1. Si2CNF (P3m1): DFT (r2SCAN) magnetization M 0.00 μ_B/atom
2. Tl4Ca3O9 (Cm, No. 8): DFT (r2SCAN) magnetization M 0.00 μ_B/atom
3. K2SnTe5 (I4/mcm): DFT (r2SCAN) magnetization M 0.00 μ_B/atom
4. Li2Pt5Al (Immm): DFT (r2SCAN) magnetization M 0.00 μ_B/atom